- monoclinic Pt3CoGeSi3 in Pm, under 8 GPa: GGA-PBE volume 14.1 Å³ per atom
- rhombohedral Mn2TiB6 in R-3m: r2SCAN meta-GGA density of states within about 0.2 eV of the Fermi level 0.297 states/eV per atom, spin polarisation near the Fermi level 38.56 %, largest spin moment on one atom 3.003 μB
- Th2Zn in I4/mcm: PET-OMat-S (machine-learned potential) (remark: without LO-TO splitting) highest zone-center phonon frequency 149 cm⁻¹
- W3MoSe8 in Pmm2, -1.5% biaxial strain in the (010) plane: PBE+D3(BJ) computed smallest direct gap 0.953 eV
- rock salt tantalum(III) nitride: LDA (VWN) density of states within about 0.2 eV of the Fermi level 0.414 states/eV per atom
- trigonal GaB2N2P in P3m1, under 4 GPa: DFT-LDA computed band gap 0.67 eV
- rhombohedral In3Pt2Li in R3m: PET-OMat-S (machine-learned potential) shear modulus (Hill average) 14.82 GPa, Young's modulus (Hill average) 41.70 GPa, elastic constant C11 98.91 GPa, elastic constant C12 66.54 GPa, elastic constant C13 61.75 GPa, elastic constant C33 94.85 GPa
- rhombohedral GeSc2Se2Te2 in R3m: PW91 volume 29.8 Å³ per atom